Calculated properties

formula, symmetry, system, theory, N(E) within ~0.2 eV of E_F [states/eV per atom], total energy per atom referenced to zero strain [meV/atom], ⟨σ_∥⟩ (tension positive) [GPa]
NiAg2Al5, Pmm2, "(001) biaxial strain, ε = -2.4%", DFT-PBEsol, 0.401, 4.403, -1.400